Relaxed structures from a DFT study of Re on In's site in InP (F-43m)

They can include metastable forms and reference structures, such as a clean host or a free molecule. Learned potentials proposed many of the starting structures, and made any amorphous part.

A periodic cell (In107P108Re, charge +2, net moment 2 μB), relaxed in HSE06:
216
Lattice="0 0 17.7201 0 17.7203 0 -17.7203 0 0" pbc="T T T"
In -11.789 -0.001 0.001
In -5.932 0 0
In -8.861 2.956 0
In -2.951 2.951 0.048
In -5.895 5.895 0.003
In 0 5.932 0
In -14.764 8.86 0
In -8.86 8.86 0
In -2.956 8.861 0
In -11.826 11.826 0.003
In 0.001 11.789 0.001
In -14.769 14.769 0.045
In -8.86 14.764 0
Re -17.716 17.716 0.004
P -16.388 1.336 1.333
P -1.336 16.387 1.333
P -10.332 1.478 1.478
P -4.443 1.471 1.471
P -13.319 4.402 1.476
P -7.383 4.429 1.474
P -1.471 4.443 1.471
P -16.242 7.388 1.478
P -10.345 7.375 1.473
P -4.429 7.383 1.474
P -13.291 10.338 1.475
P -7.375 10.345 1.473
P -1.478 10.332 1.478
P -16.248 13.278 1.472
P -10.338 13.291 1.475
P -4.402 13.319 1.476
P -13.278 16.248 1.472
P -7.388 16.242 1.478
In -11.812 2.949 2.949
In -14.771 5.909 2.95
In -2.949 11.812 2.949
In -5.909 14.771 2.95
In -8.86 0 2.956
In -2.952 0.047 2.952
In -5.918 2.964 2.964
In -0.047 2.952 2.952
In -8.862 5.908 2.953
In -2.964 5.918 2.964
In -11.812 8.859 2.953
In -5.908 8.862 2.953
In 0 8.86 2.956
In -14.756 11.803 2.964
In -8.859 11.813 2.953
In -17.675 14.769 2.951
In -11.803 14.756 2.964
In -14.769 17.675 2.951
P -13.319 1.476 4.401
P -7.382 1.474 4.429
P -1.471 1.471 4.442
P -16.244 4.402 4.401
P -10.341 4.426 4.426
P -4.431 4.431 4.431
P -13.294 7.379 4.426
P -7.384 7.384 4.428
P -1.474 7.382 4.429
P -16.245 10.338 4.429
P -10.336 10.336 4.428
P -4.426 10.341 4.426
P -13.289 13.289 4.431
P -7.379 13.294 4.426
P -1.476 13.319 4.401
P -16.248 16.248 4.442
P -10.338 16.245 4.429
P -4.402 16.244 4.401
In -5.895 0.003 5.895
In 0.001 -0.001 5.931
In -14.771 2.949 5.908
In -8.862 2.953 5.908
In -2.964 2.964 5.917
In -11.814 5.907 5.906
In -5.911 5.911 5.911
In -0.003 5.895 5.895
In -14.767 8.859 5.908
In -8.86 8.86 5.908
In -2.953 8.862 5.908
In -17.717 11.826 5.895
In -11.809 11.809 5.911
In -5.907 11.814 5.906
In -14.756 14.756 5.917
In -8.859 14.767 5.908
In -2.949 14.771 5.908
In -11.826 17.717 5.895
P -16.242 1.478 7.388
P -10.345 1.472 7.375
P -4.429 1.474 7.382
P -13.294 4.426 7.379
P -7.384 4.428 7.384
P -1.474 4.429 7.382
P -16.247 7.375 7.375
P -10.338 7.382 7.382
P -4.428 7.384 7.384
P -13.292 10.336 7.384
P -7.382 10.338 7.382
P -1.472 10.345 7.375
P -16.245 13.291 7.382
P -10.336 13.292 7.384
P -4.426 13.294 7.379
P -13.291 16.246 7.382
P -7.375 16.247 7.375
P -1.478 16.242 7.388
In -14.764 0 8.86
In -8.86 0 8.86
In -2.956 0 8.86
In -11.812 2.953 8.858
In -5.908 2.953 8.862
In 0 2.956 8.86
In -14.767 5.908 8.858
In -8.86 5.908 8.86
In -2.953 5.908 8.862
In -11.813 8.86 8.86
In -5.908 8.86 8.86
In 0 8.86 8.86
In -14.767 11.813 8.861
In -8.86 11.812 8.86
In -2.953 11.812 8.858
In -11.812 14.767 8.861
In -5.908 14.767 8.858
In 0 14.764 8.86
P -13.291 1.474 10.338
P -7.375 1.472 10.345
P -1.479 1.479 10.331
P -16.246 4.429 10.338
P -10.336 4.428 10.336
P -4.426 4.426 10.341
P -13.292 7.384 10.336
P -7.382 7.383 10.338
P -1.472 7.375 10.345
P -16.247 10.345 10.345
P -10.338 10.338 10.338
P -4.428 10.336 10.336
P -13.294 13.294 10.341
P -7.384 13.292 10.336
P -1.474 13.291 10.338
P -16.242 16.242 10.332
P -10.345 16.247 10.345
P -4.429 16.246 10.338
In -11.825 0.003 11.825
In 0 0 11.788
In -2.95 2.95 11.812
In -14.757 2.964 11.802
In -8.858 2.953 11.812
In -17.717 5.895 11.825
In -11.809 5.911 11.809
In -5.907 5.907 11.813
In -14.767 8.862 11.812
In -8.86 8.86 11.812
In -2.953 8.858 11.812
In -11.814 11.814 11.813
In -5.911 11.809 11.809
In -0.003 11.825 11.825
In -14.771 14.771 11.811
In -8.862 14.767 11.812
In -2.964 14.757 11.802
In -5.895 17.717 11.825
P -16.249 1.471 13.277
P -10.338 1.474 13.291
P -4.4 1.476 13.32
P -13.29 4.431 13.289
P -7.379 4.426 13.294
P -1.476 4.4 13.32
P -16.246 7.383 13.291
P -10.336 7.384 13.292
P -4.426 7.379 13.294
P -13.294 10.341 13.294
P -7.384 10.336 13.292
P -1.474 10.338 13.291
P -16.244 13.319 13.318
P -10.341 13.294 13.294
P -4.431 13.29 13.289
P -13.319 16.244 13.318
P -7.383 16.246 13.291
P -1.471 16.249 13.277
In -14.768 0.047 14.768
In -8.86 0 14.764
In -5.908 2.95 14.77
In -17.672 2.951 14.769
In -11.803 2.964 14.756
In -14.757 5.918 14.756
In -8.858 5.908 14.767
In -2.95 5.908 14.77
In -11.812 8.862 14.767
In -5.908 8.858 14.767
In 0 8.861 14.764
In -14.771 11.812 14.771
In -8.862 11.812 14.767
In -2.964 11.803 14.756
In -11.812 14.771 14.771
In -5.918 14.757 14.756
In -0.047 14.768 14.768
In -2.951 17.673 14.769
P -13.278 1.471 16.249
P -7.389 1.479 16.241
P -16.249 4.443 16.249
P -10.338 4.429 16.246
P -4.4 4.4 16.244
P -13.291 7.382 16.246
P -7.375 7.375 16.248
P -1.479 7.389 16.241
P -16.242 10.332 16.242
P -10.345 10.345 16.248
P -4.429 10.338 16.246
P -13.319 13.319 16.244
P -7.382 13.291 16.246
P -1.471 13.278 16.249
P -10.332 16.242 16.242
P -4.443 16.249 16.249
P -1.326 1.326 16.394
P -16.388 16.388 16.384
In -14.768 2.953 17.673
In -11.825 5.895 17.717
In -5.895 11.825 17.717
In -2.952 14.768 17.673

A periodic cell (In107P108Re, charge +1, net moment 1 μB), relaxed in HSE06:
216
Lattice="0 0 17.7201 0 17.7203 0 -17.7203 0 0" pbc="T T T"
In -11.799 0 0
In -5.922 0.001 0
In -2.932 2.927 0.024
In -8.861 2.956 0
In -11.828 5.894 -0.001
In -5.892 5.894 0.002
In -0.001 5.914 0
In -14.768 8.86 0
In -8.86 8.86 0.001
In -2.953 8.86 0
In -11.828 11.826 0.002
In -5.892 11.826 -0.001
In 0 11.807 0
In -14.788 14.793 0.022
In -8.86 14.765 0
Re -17.718 17.718 0.003
P -16.386 1.347 1.334
P -1.336 16.377 1.335
P -10.334 1.478 1.477
P -4.439 1.473 1.473
P -13.32 4.404 1.471
P -7.382 4.429 1.475
P -1.475 4.433 1.474
P -16.244 7.384 1.476
P -10.345 7.376 1.473
P -4.427 7.382 1.476
P -13.293 10.338 1.476
P -7.375 10.345 1.473
P -1.476 10.336 1.476
P -16.246 13.289 1.474
P -10.339 13.292 1.475
P -4.401 13.318 1.471
P -13.283 16.248 1.473
P -7.386 16.242 1.477
In -2.937 0.033 2.936
In -0.024 2.928 2.931
In -11.818 2.952 2.946
In -14.772 5.904 2.949
In -2.949 11.817 2.949
In -17.697 14.793 2.931
In -5.903 14.769 2.946
In -14.785 17.689 2.935
In -8.86 0 2.954
In -5.912 2.958 2.959
In -8.862 5.907 2.952
In -2.958 5.909 2.958
In -11.814 8.859 2.952
In -5.906 8.862 2.952
In 0 8.86 2.953
In -14.763 11.813 2.957
In -8.859 11.814 2.952
In -11.809 14.763 2.959
P -13.322 1.476 4.399
P -7.382 1.474 4.429
P -1.474 1.472 4.438
P -16.25 4.403 4.401
P -10.342 4.426 4.426
P -4.431 4.43 4.431
P -13.295 7.379 4.426
P -7.384 7.384 4.428
P -1.476 7.382 4.427
P -16.244 10.339 4.427
P -10.337 10.337 4.428
P -4.426 10.342 4.426
P -13.289 13.291 4.431
P -7.379 13.295 4.426
P -1.47 13.317 4.401
P -16.246 16.248 4.437
P -10.338 16.246 4.429
P -4.399 16.244 4.399
In -11.83 -0.001 5.891
In -5.891 0.001 5.891
In 0 0 5.92
In -14.775 2.952 5.903
In -8.862 2.952 5.907
In -2.959 2.957 5.911
In -11.815 5.906 5.906
In -5.909 5.909 5.909
In -0.002 5.894 5.892
In -14.769 8.859 5.906
In -8.86 8.86 5.907
In -2.951 8.862 5.906
In -17.718 11.826 5.892
In -11.812 11.812 5.909
In -5.905 11.815 5.905
In -14.761 14.763 5.911
In -8.859 14.769 5.906
In -2.946 14.769 5.903
P -16.243 1.478 7.386
P -10.346 1.472 7.375
P -4.429 1.474 7.382
P -13.295 4.426 7.379
P -7.384 4.428 7.384
P -1.475 4.429 7.381
P -16.248 7.376 7.375
P -10.338 7.382 7.382
P -4.428 7.384 7.384
P -13.293 10.337 7.384
P -7.382 10.338 7.382
P -1.472 10.345 7.376
P -16.245 13.292 7.381
P -10.337 13.293 7.384
P -4.425 13.295 7.379
P -13.292 16.246 7.382
P -7.375 16.248 7.375
P -1.477 16.242 7.386
In -14.767 0 8.86
In -8.86 0 8.86
In -2.954 0 8.86
In -11.814 2.952 8.858
In -5.907 2.952 8.862
In 0 2.955 8.86
In -14.769 5.907 8.858
In -8.86 5.907 8.86
In -2.952 5.907 8.862
In -11.814 8.86 8.86
In -5.907 8.861 8.86
In 0 8.86 8.86
In -14.769 11.814 8.861
In -8.86 11.814 8.86
In -2.951 11.814 8.858
In -11.814 14.768 8.861
In -5.906 14.769 8.858
In 0 14.765 8.86
P -13.291 1.474 10.338
P -7.375 1.472 10.345
P -1.477 1.478 10.334
P -16.245 4.429 10.339
P -10.337 4.428 10.336
P -4.426 4.426 10.341
P -13.293 7.384 10.336
P -7.382 7.383 10.337
P -1.472 7.376 10.345
P -16.248 10.345 10.345
P -10.338 10.338 10.338
P -4.428 10.337 10.336
P -13.295 13.295 10.341
P -7.384 13.293 10.336
P -1.475 13.292 10.339
P -16.243 16.242 10.334
P -10.346 16.248 10.345
P -4.429 16.246 10.338
In -11.829 0.001 11.829
In -5.891 -0.001 11.829
In 0 0 11.799
In -14.761 2.958 11.808
In -8.859 2.952 11.813
In -2.947 2.952 11.817
In -11.812 5.909 11.811
In -5.906 5.906 11.814
In 0.001 5.894 11.828
In -14.769 8.861 11.814
In -8.86 8.86 11.813
In -2.952 8.859 11.814
In -11.815 11.815 11.815
In -5.909 11.812 11.811
In -0.002 11.826 11.828
In -14.774 14.768 11.817
In -8.862 14.768 11.814
In -2.96 14.763 11.809
P -16.247 1.473 13.282
P -10.338 1.475 13.291
P -4.399 1.476 13.321
P -13.29 4.43 13.289
P -7.379 4.426 13.294
P -1.47 4.403 13.32
P -16.245 7.382 13.293
P -10.337 7.384 13.292
P -4.426 7.379 13.294
P -13.294 10.341 13.294
P -7.384 10.337 13.292
P -1.476 10.339 13.293
P -16.25 13.317 13.32
P -10.341 13.294 13.294
P -4.431 13.291 13.289
P -13.321 16.244 13.321
P -7.383 16.246 13.291
P -1.474 16.248 13.282
In -14.784 0.033 14.784
In -8.861 0 14.766
In -17.696 2.927 14.789
In -11.809 2.958 14.761
In -5.903 2.953 14.773
In -14.763 5.909 14.762
In -8.859 5.907 14.768
In -2.949 5.904 14.771
In -11.814 8.862 14.769
In -5.906 8.859 14.768
In 0 8.86 14.767
In -14.772 11.816 14.771
In -8.862 11.814 14.769
In -2.958 11.812 14.762
In -11.817 14.768 14.774
In -5.912 14.763 14.761
In -0.024 14.793 14.788
In -2.936 17.688 14.784
P -13.282 1.473 16.247
P -7.387 1.479 16.242
P -16.246 4.433 16.246
P -10.339 4.429 16.245
P -4.4 4.403 16.25
P -13.293 7.382 16.245
P -7.376 7.376 16.248
P -1.477 7.385 16.244
P -16.244 10.336 16.244
P -10.344 10.344 16.249
P -4.428 10.338 16.244
P -13.319 13.316 16.249
P -7.381 13.292 16.245
P -1.474 13.289 16.246
P -10.334 16.242 16.243
P -4.438 16.248 16.246
P -1.331 1.342 16.389
P -16.385 16.377 16.384
In -14.789 2.929 17.696
In -2.932 14.793 17.696

A periodic cell (In107P108Re), relaxed in HSE06:
216
Lattice="0 0 17.7201 0 17.7203 0 -17.7203 0 0" pbc="T T T"
In -11.815 0 0
In -5.906 0 0
Re 0.002 -0.002 0.002
In -2.914 2.914 0.006
In -8.86 2.952 0
In -11.829 5.891 0
In -5.891 5.891 0
In 0 5.906 0
In -14.769 8.86 0
In -8.86 8.86 0
In -2.952 8.86 0
In -11.829 11.829 0
In -5.891 11.83 0
In 0 11.815 0
In -14.805 14.805 0.005
In -8.86 14.769 0
P -16.382 1.338 1.339
P -1.338 16.382 1.339
P -10.337 1.476 1.476
P -4.43 1.476 1.475
P -13.318 4.403 1.469
P -7.382 4.428 1.476
P -1.476 4.43 1.475
P -16.244 7.383 1.476
P -10.344 7.376 1.472
P -4.428 7.382 1.475
P -13.293 10.339 1.476
P -7.376 10.345 1.472
P -1.476 10.337 1.476
P -16.245 13.291 1.475
P -10.339 13.293 1.476
P -4.403 13.318 1.469
P -13.29 16.245 1.475
P -7.383 16.244 1.476
In -2.915 0.006 2.914
In -11.821 2.949 2.949
In -0.006 2.915 2.914
In -14.771 5.9 2.949
In -2.949 11.821 2.949
In -17.715 14.805 2.915
In -5.9 14.771 2.949
In -14.805 17.715 2.915
In -8.86 0 2.952
In -5.904 2.953 2.952
In -8.861 5.905 2.95
In -2.953 5.904 2.952
In -11.815 8.859 2.95
In -5.905 8.861 2.95
In 0 8.86 2.952
In -14.768 11.817 2.952
In -8.859 11.815 2.95
In -11.817 14.768 2.952
P -13.318 1.47 4.403
P -7.382 1.476 4.428
P -1.475 1.475 4.43
P -16.251 4.403 4.402
P -10.341 4.426 4.426
P -4.43 4.43 4.43
P -13.294 7.38 4.426
P -7.384 7.384 4.428
P -1.476 7.382 4.428
P -16.245 10.339 4.428
P -10.337 10.337 4.428
P -4.426 10.341 4.426
P -13.291 13.291 4.43
P -7.38 13.294 4.426
P -1.47 13.318 4.403
P -16.245 16.245 4.43
P -10.339 16.245 4.428
P -4.402 16.251 4.402
In -11.829 0.001 5.891
In -5.891 0 5.891
In 0 0 5.905
In -14.772 2.949 5.899
In -8.862 2.951 5.905
In -2.953 2.953 5.904
In -11.816 5.905 5.905
In -5.907 5.907 5.907
In 0 5.891 5.891
In -14.77 8.859 5.905
In -8.86 8.86 5.906
In -2.951 8.862 5.905
In -11.814 11.814 5.906
In -5.905 11.816 5.905
In 0 11.829 5.891
In -14.768 14.768 5.904
In -8.859 14.77 5.905
In -2.949 14.772 5.899
P -16.244 1.476 7.383
P -10.344 1.472 7.376
P -4.428 1.476 7.381
P -13.294 4.426 7.379
P -7.384 4.428 7.384
P -1.476 4.428 7.381
P -16.248 7.376 7.376
P -10.338 7.383 7.382
P -4.428 7.384 7.383
P -13.293 10.337 7.383
P -7.383 10.338 7.382
P -1.472 10.344 7.376
P -16.245 13.293 7.381
P -10.337 13.293 7.383
P -4.426 13.295 7.379
P -13.293 16.245 7.381
P -7.376 16.248 7.376
P -1.476 16.244 7.383
In -14.768 0 8.86
In -8.86 0 8.86
In -2.952 0 8.86
In -11.815 2.951 8.859
In -5.905 2.951 8.861
In 0 2.952 8.86
In -14.77 5.905 8.859
In -8.86 5.906 8.86
In -2.951 5.905 8.861
In -11.815 8.86 8.86
In -5.906 8.86 8.86
In 0 8.86 8.86
In -14.77 11.815 8.861
In -8.86 11.815 8.86
In -2.951 11.815 8.859
In -11.815 14.77 8.861
In -5.905 14.77 8.859
In 0 14.769 8.86
P -13.292 1.476 10.339
P -7.376 1.472 10.344
P -1.476 1.476 10.337
P -16.245 4.428 10.338
P -10.337 4.428 10.336
P -4.426 4.426 10.341
P -13.293 7.384 10.336
P -7.382 7.383 10.338
P -1.472 7.376 10.344
P -16.248 10.345 10.344
P -10.338 10.338 10.338
P -4.428 10.337 10.337
P -13.294 13.294 10.341
P -7.384 13.293 10.336
P -1.476 13.293 10.339
P -16.244 16.244 10.337
P -10.344 16.248 10.344
P -4.428 16.245 10.338
In -11.829 0 11.829
In -5.891 0.001 11.829
In 0 0 11.814
In -2.949 2.949 11.821
In -14.768 2.953 11.816
In -8.859 2.951 11.815
In -11.814 5.907 11.813
In -5.905 5.905 11.815
In -0.001 5.891 11.829
In -14.77 8.861 11.815
In -8.86 8.86 11.814
In -2.951 8.859 11.815
In -11.816 11.816 11.815
In -5.907 11.814 11.813
In 0 11.83 11.829
In -14.771 14.771 11.821
In -8.861 14.77 11.815
In -2.953 14.768 11.816
P -16.245 1.476 13.29
P -10.339 1.476 13.292
P -4.402 1.47 13.318
P -13.29 4.43 13.29
P -7.379 4.426 13.294
P -1.469 4.402 13.318
P -16.245 7.382 13.292
P -10.337 7.384 13.292
P -4.426 7.379 13.294
P -13.295 10.341 13.294
P -7.384 10.337 13.292
P -1.476 10.339 13.292
P -16.251 13.318 13.318
P -10.341 13.294 13.294
P -4.43 13.291 13.29
P -7.382 16.245 13.292
P -1.475 16.245 13.29
P -13.318 16.251 13.318
In -14.806 0.006 14.806
In -8.86 0 14.768
In -17.714 2.914 14.806
In -5.899 2.949 14.771
In -11.816 2.953 14.767
In -14.768 5.904 14.767
In -8.859 5.906 14.769
In -2.949 5.899 14.771
In -11.815 8.862 14.77
In -5.905 8.859 14.77
In 0 8.86 14.768
In -14.772 11.821 14.771
In -8.862 11.815 14.769
In -2.953 11.817 14.767
In -11.821 14.772 14.771
In -5.904 14.768 14.767
In -0.006 14.806 14.806
In -2.914 17.714 14.806
P -13.29 1.476 16.245
P -7.383 1.476 16.244
P -16.245 4.43 16.245
P -10.339 4.428 16.244
P -13.292 7.382 16.244
P -7.376 7.376 16.248
P -1.476 7.383 16.244
P -16.244 10.337 16.244
P -10.344 10.344 16.248
P -4.428 10.339 16.244
P -7.382 13.292 16.244
P -1.475 13.29 16.245
P -10.337 16.244 16.244
P -4.43 16.245 16.245
P -4.402 4.402 16.251
P -13.318 13.318 16.25
P -1.338 1.337 16.383
P -16.382 16.382 16.382
In -14.806 2.915 17.714
In -2.915 14.806 17.714
